Calculated properties

Task: estimate the DFT-PBEsol result for LiCdIn2 (No. 216) (at the lattice parameters of LiMgIn2) (remark: doubtful).
Answer: density of states within about 0.2 eV of the Fermi energy 0.459 states/eV per atom and Fermi velocity averaged over the Fermi surface 10.09 10⁵ m/s